Computed values

Calculations on an In atom (neighbours O at 2.06, 2.09, 2.11, 2.20 and 2.35 Å; nearest metal Ga at 2.92 Å; 2.33 Å from the defect) at an O vacancy (charge +1; the missing O was bonded to 2 In and 1 Ga; nearest metals Ga at 1.3 Å, In at 2.3 Å, In at 3.0 Å, Zn at 3.1 Å and Zn at 3.6 Å) in melt-quenched amorphous InGaZnO4 (quench rate 270 K/ps) with r²SCAN (remark: a learned potential made the glass; it may ionize in a larger cell; this form is never the stable one in HSE06) yield a net s spin on the atom (in its PAW sphere) of 0.012 electrons, a net p spin on the atom (in its PAW sphere) of 0.009 electrons and a net d spin on the atom (in its PAW sphere) of 0.004 electrons.